Compound  Space group  Theory  Refractive index  Birefringence
BiCdO2Cl  P21/m  r2SCAN, of the electrons alone, at long wavelengths  2.095  0.125